DFT results

Calculations on MgFrSb (space group P4/nmm) with r²SCAN+rVV10 yield a volume of 36.8 Å³ per atom.
Calculations on FeHPO4 (space group Pnma) with r²SCAN+U yield a field gradient Vzz (Fe) of 7.50 ×10²¹ V/m², a field gradient's asymmetry (Fe) of 0.45, a field gradient Vzz (H) of 0.39 ×10²¹ V/m², a field gradient's asymmetry (H) of 0.96, a quadrupole coupling size (H) of 0.027 MHz and a highest NQR line (H) of 0.027 MHz.
With r²SCAN+rVV10, we obtain for Ta2TiTe4Se2 (space group P3m1) a magnetic moment of 0.00 μB per atom.
Calculations on GaIn (space group Pmmm) with r²SCAN yield a width of hyperbolic range of 0.00 eV and a mean interband ε2 from 800 to 2500 nm of 48.
With r²SCAN, we obtain for ZnIrSr3 (space group Pmmn) a mean Bader charge (Sr) of 1.17 e, a mean Bader charge (Ir) of -2.39 e and a mean Bader charge (Zn) of -1.13 e.
With r²SCAN+rVV10, we obtain for BSeS (space group P-1) a nearest neighbours (B–S) of 1.82 Å and a nearest neighbours (B–Se) of 1.92 Å.
With r²SCAN, we obtain for Sn4VNb (space group I4/mcm) a site moments (Nb) of 1.11 μB and a site moments (V) of -1.56 μB.
Calculations on Fr3Cu2Cl8 (space group C2/m) with r²SCAN+rVV10 yield a calculated band gap of 0.00 eV.
Calculations on SnCaTeO6 (space group P-31c) with r²SCAN yield a bulk modulus of 107 GPa.
Calculations on Pt6Fe5Cr (space group Cmmm) with r²SCAN yield a resistivity times mean free path along worst axis of 17.2 ×10⁻¹⁶ Ω m² and a spin polarisation of current of 61 %.
With r²SCAN+rVV10, we obtain for K2BaNpS4 (space group P2/m) an energy above hull of 55 meV/atom, a cohesive energy of 4.55 eV/atom, a density of 4.15 g/cm³ and a formation energy with spin-orbit coupling of -1.895 eV/atom.
With r²SCAN, we obtain for Co12Sc2Si7 (space group P-6) a mean Bader basin volume (Sc) of 10.3 Å³, a mean Bader basin volume (Co) of 12.2 Å³ and a mean Bader basin volume (Si) of 11.7 Å³.
Calculations on La5ZnSe4 (space group I4/mmm) with r²SCAN+rVV10 yield a formation energy of -1.85 eV per atom.
With r²SCAN, we obtain for GeNb2O6 (space group Cc) an elastic constant (C44) of 82.2 GPa, an elastic constant (C55) of 53.6 GPa, an elastic constant (C66) of 57.6 GPa, an elastic constant (C15) of 14.0 GPa, an elastic constant (C25) of 8.5 GPa and an elastic constant (C35) of 19.3 GPa.
Calculations on Cs2RbVF6 (space group R-3m) with r²SCAN+U yield a nearest neighbours (V–F) of 1.95 Å, a nearest neighbours (Rb–F) of 2.67 Å and a nearest neighbours (Cs–F) of 3.27 Å.
Calculations on Au5Cu3 (space group P4/mmm) with r²SCAN yield a unscreened plasma energy of free electrons of 8.17 eV, a least unscreened plasma energy over polarisations of 7.74 eV, a plasmonic quality −ε1/ε2 at 633 nm of 1.3, a sunlight absorbed by an opaque piece of 22 %, a daylight through a 10 nm film of 43 % and a width of hyperbolic range of 0.00 eV.
With HSE, we obtain for Os2Mg4NaH13 (space group P63/mmc) a calculated least direct gap of 4.54 eV, a calculated band gap with spin-orbit coupling of 4.37 eV and a calculated least direct gap with spin-orbit coupling of 4.37 eV.
Calculations on MnSr2S3 (space group Pnma) with r²SCAN yield a volume of 24.1 Å³ per atom.
Calculations on Sc2FeGe2 (space group Pbam) with r²SCAN yield a plasma frequency of 2.49 eV, a rms Fermi velocity of 3.07 ×10⁵ m/s, a resistivity times mean free path of 25.8 ×10⁻¹⁶ Ω m², a lowest plasma frequency of 2.35 eV, a highest plasma frequency of 2.58 eV and a resistivity times mean free path along best axis of 24.5 ×10⁻¹⁶ Ω m².
Calculations on C20H15Br2NO (space group P-1) with r²SCAN + SOC yield a valence spin splitting of 0.00 meV, a valence spin splitting coefficient α of 0.00 eV Å, a conduction spin splitting of 0.00 meV and a conduction spin splitting coefficient α of 0.00 eV Å.
With r²SCAN, we obtain for Zn4Co2Sc (space group I4/mmm) a magnetic moment of 0.00 μB per atom.
With r²SCAN, we obtain for Al2Au2AgMgY3 (space group Amm2) a nearest neighbours (Ag–Al) of 2.69 Å, a nearest neighbours (Mg–Ag) of 2.78 Å, a nearest neighbours (Au–Al) of 2.83 Å and a nearest neighbours (Y–Au) of 2.98 Å.
Calculations on Ag7Cu2 (space group I4/mmm) with r²SCAN yield a mean interband ε2 from 800 to 2500 nm of 3.3.
Calculations on WPbLiF8 (space group I-4) with r²SCAN+U yield an effective density of valence states at 300 K of 9.9e+19 per cm³, a distance to the next valence band of its spin of 1.80 eV and a distance to the valence top of the other spin of 1.71 eV.